{"compound": "Ag4NiAu", "space_group": "P4/mmm", "method": "MACE-MPA-0 (machine-learned potential)", "lowest zone-center optical phonon frequency (negative if imaginary) [cm⁻¹]": 46.44}
{"compound": "BeCu2S4Si", "space_group": "I-42m", "system": "(100) plane strained biaxially by +1%", "method": "r²SCAN", "static relative permittivity": 8.6}